Al1 Ga3 Nd4 O16 Sr4 (001) surface [C2], against: CdTe by G0W0 from r2SCAN, with the vacuum from r2SCAN (remark: 4f levels left out) => ionisation energy by G0W0 5.75 eV, electron affinity by G0W0 -0.14 eV
Ba4 Ca1 Ge2 [C2/c] by DFT-PBEsol => volume 38.0 Å³ per atom
B12 Ga4 Hf12 Sn5 [P31m] by DFT-r2SCAN => bulk modulus 150 GPa
As1 Mg1 Rb1 [P4/nmm] by HSE06+D3 => computed least direct gap 2.25 eV, computed band gap with spin-orbit coupling 2.05 eV, density 3.85 g/cm³, energy above competing phases -128 meV/atom
Nb7 S2 Se1 [C2/m] by DFT-r2SCAN => density 7.19 g/cm³, energy above competing phases 107 meV/atom, cohesive energy 5.92 eV/atom, states at Fermi level 0.64 per eV per atom
Hg1 K2 Te1 [Fm-3m] by r2SCAN+rVV10 => density 4.90 g/cm³, energy above competing phases 1 meV/atom, cohesive energy 2.17 eV/atom
B1 Cr1 Ge15 Nb31 [Cm] by DFT-r2SCAN => computed band gap 0.00 eV
Cu2 Ni3 Sc1 [P63mc] by DFT-r2SCAN => bulk modulus 163 GPa
ScNiGa5 [P4/mmm], interstitial H by DFT-r2SCAN => binding energy of one added H atom -0.82 eV, volume that one added H atom takes up 3.9 Å³, change of the cell's net moment with one H atom added 0.00 μB
TiRh3Al2 [Cmme] by DFT-r2SCAN => density 8.25 g/cm³, energy above competing phases 13 meV/atom, cohesive energy 5.79 eV/atom, states at Fermi level 0.36 per eV per atom
Ni1 O24 Ti11 [P2] by r2SCAN+U => bulk modulus 230 GPa
C2 Sc2 Ti1 (10-14) surface [P-3m1] by DFT-r2SCAN => work function 3.58 eV
BaLaFeTiO6 [Pma2] by DFT-HSE06 => computed band gap 2.74 eV
Mn2ScTaO6 [P1] by r2SCAN+U => energy of formation -2.94 eV per atom
SrLaFeMoO6 [P21] by DFT-r2SCAN => largest atomic moment 3.67 μB, magnetisation 0.28 T, size of the spin polarisation at Fermi level 100 %, lead of parallel spins over the best other order 8 meV per magnetic atom
Hg1 Nb2 S4 [R-3m] by r2SCAN+rVV10 => energy of formation -1.04 eV per atom
Cl6 Mg1 Zn2 [C2/c] by r2SCAN+rVV10 => energy of formation -1.67 eV per atom
Sc3WRe5 [R-3m], (10-17) surface by DFT-PBEsol => surface energy 2.96 J/m²
Cu2V2O7 (copper(II) pyrovanadate) [C2] by r2SCAN+U+rVV10 => energy of formation -1.76 eV per atom
InVO4 [Cmcm] by G0W0 from r2SCAN (with r2SCAN's spin-orbit coupling added) => computed least direct gap by G0W0 with spin-orbit coupling 5.35 eV, computed excess of the least direct gap over the band gap by G0W0 with spin-orbit coupling 0.00 eV
As1 Nd3 Se3 [P213] by DFT-HSE06 (remark: 4f levels left out) => computed least direct gap 1.48 eV, computed band gap with spin-orbit coupling 1.45 eV
K1 Nb1 Te2 (10-14) surface [R3m] by r2SCAN+rVV10 (remark: may be polar) => surface energy 0.56 J/m²
Al2 S5 Si1 Te2 Tl4 [P-1] by DFT-r2SCAN => energy of formation -0.76 eV per atom
Nb2 Pb1 S4 Sn1 [R-3m] by r2SCAN+rVV10 => computed band gap 0.00 eV